DFT results

We ran HSE06 ΔSCF on r2SCAN+rVV10 geometries on a surface In atom (bonded to 5 O, and to O of the adsorbate; 1.0 Å below the adsorbate-free surface's top heavy atom; one of 3 alike) beside reacted H2O2 (split into HO2 (on In) and H (on O)) on bixbyite In2O3 exposing an adsorbate-free (111) plane (coverage 0.56 per nm²) (remark: its calibration, in a metal, may not carry over; other products may be lower) and found that its core-level In 3d5/2 binding energy (from the vacuum level of the adsorbate-free surface, calibrated to one measured line) is 449.62 eV.
We ran PBEsol ΔSCF on r2SCAN+rVV10 geometries on a surface In atom (bonded to 2 P, and to O of the adsorbate; 0.6 Å below the adsorbate-free surface's top heavy atom) beside reacted RuO4 (split into O3Ru (on In and P) and O (on In and P)) on clean (110) surface of InP (coverage 0.68 per nm²) (remark: its lab check passed, but had no case like this; its calibration, in a metal, may not carry over; other products may be lower) and found that its core-level In 3d5/2 binding energy (from the vacuum level of the adsorbate-free surface, calibrated to one measured line) is 449.88 eV.